Q: What does ωB97X-D3(BJ) give for the pre-reactive complex for the protonolysis reaction Ti(OH)F3 + H2O → Ti(OH)2F2 + HF in the gas phase (spin singlet)?
A: The r(Ti–F) of the scissile bond is 1.78 angstrom, the Mayer bond order (MBO) of the Ti–F bond cleaved during the reaction is 0.90, the r(H–O) of the scissile bond is 0.97 angstrom, the Mayer bond order (MBO) of the H–O bond cleaved during the reaction is 0.96, the Ti-O bond distance (bond that forms during the reaction) is 2.29 angstrom and the Mayer bond index of the Ti-O bond that the reaction creates is 0.33.